Simulation summary

With r2SCAN, we obtain for O at the (20-21)[1-210] symmetric tilt grain boundary in hcp Ru (interstitial, 4.18 solute atoms per nm²) a shortest O-Ru distance of 2.06 Å, a Bader charge of the O solute of -1.04 e and an expansion normal to the boundary, relative to the clean one of 0.27 Å.